AsGa, complex formed by oxygen substituting for arsenic and selenium substituting for arsenic, charge +1, spin 1/2, about Cs symmetry, nucleus: As with 4 Ga at 2.44 to 2.46 Å, 2.46 Å from the atom with the most spin, mean of 2 alike | DD-PBE0 on HSE06 geometries (remark: this charge is never the stable one) | quadrupole coupling eQVzz/h of ⁷⁵As: 29.0 MHz | net spin on the atom (in its Voronoi cell): 0.082 electrons